Calculated properties

With BEEF-vdW, we obtain for Sb₂GeS in I4̄2d a heat of formation of 0.25 eV per atom.

Calculations on LaYCu2O4 in P-3m1 (1 + 1 superlattice) with GGA-PBEsol yield a heat of formation of -2.34 eV per atom.

Calculations on RbK₄CuSb₂ in R3̄m with r²SCAN yield a heat of formation of -0.49 eV per atom.

Calculations on LaZn₂Ge₂ in C2/m with MACE-MPA-0 (machine-learned potential) yield a heat of formation of -0.49 eV per atom.

With r²SCAN, we obtain for TaNbMoPd in F4̄3m a heat of formation of -0.09 eV per atom.

Calculations on SrLa₂S₂F₄ in I4/mmm with SevenNet-0+D3(BJ) (machine-learned potential) yield a heat of formation of -3.49 eV per atom.

With LDA, we obtain for Ge₂W in I4/mmm a heat of formation of -0.03 eV per atom.

With GGA-PBEsol, we obtain for Pd₃Pt₃GeSi₂ in P6̄ a heat of formation of -0.70 eV per atom.

Calculations on SrSc2TiO6 in P-3m1 with rSCAN (remark: doubtful: it includes the strain energy of another functional's geometry) yield a heat of formation of -3.33 eV per atom.

With optB88-vdW, we obtain for Y₂Si in Cmcm a heat of formation of -0.59 eV per atom.

With LDA, we obtain for BaLa₂O₂ in I4/mmm a heat of formation of -2.40 eV per atom.

With GGA-PBEsol, we obtain for Al₂PAsO₈ in Cmmm a heat of formation of -2.25 eV per atom.